[MS-B86bl] Nb3VGa2C2 (space group P3m1): density of electronic states g(E) within roughly 0.2 eV on either side of the Fermi level = 0.472 states/eV per atom
[SevenNet-0 (machine-learned potential)] ScCuCoGa (space group F-43m): formation energy from the elements = -0.4 eV per atom
[r2SCAN] ZrAuZn4 (space group P6/mmm): computed energy band gap = 0.0 eV
[MACE-MPA-0 (machine-learned potential)] D022 VAl3 (space group I4/mmm), uniaxial [100] strain of -0.8%: frequency of the lowest Γ-point optical mode (negative values denote imaginary frequencies) = 196.9 cm-1